WRu₄Co₃ [Cmm2, orthorhombic], at 1.5 GPa / GGA-PBEsol / cell volume per atom 12.4 Å3/atom